Computed values

monoclinic HfO2 (P21/c), S on O's site next to S on O's site
functional: HSE06
remark: a level of S_O–S_O may be missing
E_bind (isolated defects minus complex) for EF at midgap: 0.50 eV
E_bind (isolated defects minus complex) for EF at the CBM: 0.46 eV
E_bind (isolated defects minus complex) for neutral defects: 0.50 eV